Simulation summary

Cu2InAlSeS3 (space group P1), (10-1) surface, ending in S over In, S and Al, from the bulk band edges by HSE06 -> ionization energy 6.0 eV
cubic hafnium oxide, (3 3 1) slab, O termination above Hf, from the bulk band edges by HSE06 -> ionization energy 6.8 eV
ZrPd0.25Ir0.75Ge (space group Pnma, #62), disordered solid solution by r2SCAN -> mean nearest neighbour distances (Ir–Ge) 2.52 Å, mean nearest neighbour distances (Pd–Ge) 2.54 Å
BiIr2Ti2As (space group Pm, #6), vacancy on the Ti sublattice (V_{Ti}), Wyckoff position 1b at (0.61, 0.5, 0.88), most favourable chemical potential limit for the defect by r2SCAN with HSE06 band edges (remark: further charges may be stable) -> formation energy with Fermi level at valence band top (charge +1) 2.40 eV, formation energy with Fermi level at valence band top (charge 0) 2.68 eV, formation energy with Fermi level at valence band top (charge -1) 2.98 eV, formation energy with Fermi level at valence band top (charge -3) 3.77 eV, formation energy with Fermi level at valence band top (charge -4) 4.34 eV
monoclinic iron(III) niobate (space group P2/c, #13), (0 1 1) slab, O termination above Fe, from the bulk band edges by HSE06 -> ionization energy 7.5 eV
BaMgO2 (space group P4/nmm), interstitial O, in the growth that favours it most by r2SCAN with HSE06 band edges (remark: further charges may be stable) -> formation energy with Fermi level in mid gap 1.45 eV
Ba3V2O8 (space group R-3m), interstitial O by HSE06 -> transition level above valence band (+2/+1) 0.77 eV, transition level below conduction band (+2/+1) 4.61 eV, transition level above valence band (+1/0) 1.06 eV, transition level below conduction band (+1/0) 4.32 eV, transition level above valence band (0/-2) 3.39 eV, transition level below conduction band (0/-2) 1.99 eV
2H-tungsten diselenide, Al substitutional on W (Al_{W}) by r2SCAN+rVV10 with HSE06 band edges (remark: further charges may be stable) -> unpaired electrons (charge 0) 1
cesium hexafluorocobaltate(IV) (Cs2CoF6) (space group Fm-3m, #225), (1 1 1) slab, Cs termination above 3 F by r2SCAN+U -> surface energy 0.1 J/m2
zinc thioaluminate (ZnAl2S4) (space group Fd-3m, #227), (3 1 1) slab, half a layer of Al termination above 3 S, from the bulk band edges by HSE06 -> ionization energy 7.2 eV
BaSrGa2Si2 (space group P-3m1), (01-12) surface, ending in Ga over Si by r2SCAN -> outer atoms move out from slab middle (Ga) -0.09 Å
chalcopyrite In0.5Ga0.5P (space group I-42d, #122), P-on-In antisite defect (P_{In}) by DD-RSH-CAM -> transition level above valence band (+2/+1) 0.93 eV, transition level below conduction band (+2/+1) 1.10 eV, transition level above valence band (+1/0) 1.23 eV, transition level below conduction band (+1/0) 0.81 eV, transition level above valence band (0/-1) 1.83 eV, transition level below conduction band (0/-1) 0.20 eV
sphalerite zinc telluride, Cu substitutional on Zn (Cu_{Zn}), under the most favorable growth conditions for the defect by r2SCAN+rVV10 with HSE06 band edges -> formation energy with Fermi level at valence band top (charge 0) 0.60 eV, formation energy with Fermi level at valence band top (charge -1) 0.91 eV
Ag2ZnSiO4 (space group Pc), (011) surface, ending in half a plane of Ag over Ag and O, from the bulk band edges by HSE06 -> electron affinity 4.0 eV
alpha-Hg3S2Cl2 (space group I213, #199), (1 0 0) slab, 2 Cl termination above 2 Hg, from the bulk band edges by HSE06 -> electron affinity 4.7 eV
C15 Al2Lu, (1 0 0) slab, half a layer of Lu termination above 2 Al by r2SCAN -> work function 3.5 eV